Simulation summary

* Y2InAs (space group Cmcm): r²SCAN+rVV10 arsenic 4s band centre (filled states only, Fermi level at zero) -10.73 eV, electron occupation of the 4p subshell per arsenic atom 4.0, arsenic 4p band centre (filled states only, Fermi level at zero) -2.68 eV
* EuMg5As4 (space group P-3m1): r2SCAN meta-GGA arsenic 4p band centre (filled states only, Fermi level at zero) -3.30 eV
* CaLa4As5 (space group Immm): r²SCAN+rVV10 arsenic 4p band centre (filled states only, Fermi level at zero) -1.11 eV
* K2ScPaTe4 (space group P2/m): r²SCAN+rVV10 protactinium 5f band centre (filled states only, Fermi level at zero) -0.88 eV, electron occupation of the 5s subshell per tellurium atom 1.7, tellurium 5s band centre (filled states only, Fermi level at zero) -11.62 eV, electron occupation of the 5p subshell per tellurium atom 4.7, tellurium 5p band centre (filled states only, Fermi level at zero) -3.24 eV
* Y3Te2S (space group C2/m): r²SCAN+rVV10 sulfur 3p band centre (filled states only, Fermi level at zero) -5.64 eV
* ZrMn2BC (space group Cmcm): r2SCAN meta-GGA carbon 2p band centre (filled states only, Fermi level at zero) -4.19 eV
* NaCl-type neptunium bismuthide: r²SCAN+rVV10 bismuth 6p band centre (filled states only, Fermi level at zero) -2.27 eV
* YFe2GaC (space group Cmcm): r2SCAN meta-GGA gallium 4p band centre (filled states only, Fermi level at zero) -2.84 eV, electron occupation of the 2p subshell per carbon atom 3.3, carbon 2p band centre (filled states only, Fermi level at zero) -3.22 eV
* Ta2NbTe2Se4 (space group P3m1): r²SCAN+rVV10 tellurium 5p band centre (filled states only, Fermi level at zero) -2.70 eV, electron occupation of the 4p subshell per selenium atom 4.4, selenium 4p band centre (filled states only, Fermi level at zero) -3.21 eV
* InSn2Bi (space group Pmmn): r²SCAN+rVV10 tin 5p band centre (filled states only, Fermi level at zero) -3.15 eV, electron occupation of the 6s subshell per bismuth atom 1.8, bismuth 6s band centre (filled states only, Fermi level at zero) -10.85 eV, electron occupation of the 6p subshell per bismuth atom 3.1, bismuth 6p band centre (filled states only, Fermi level at zero) -2.84 eV
* La6SiAs2Te3 (space group C2/m): r²SCAN+rVV10 arsenic 4s band centre (filled states only, Fermi level at zero) -10.51 eV, electron occupation of the 4p subshell per arsenic atom 3.8, arsenic 4p band centre (filled states only, Fermi level at zero) -2.52 eV, electron occupation of the 5s subshell per tellurium atom 1.6, tellurium 5s band centre (filled states only, Fermi level at zero) -11.82 eV, electron occupation of the 5p subshell per tellurium atom 4.4
* Y2WMnSi2C (space group Cm): r2SCAN meta-GGA silicon 3p band centre (filled states only, Fermi level at zero) -3.28 eV, electron occupation of the 2p subshell per carbon atom 3.3, carbon 2p band centre (filled states only, Fermi level at zero) -3.61 eV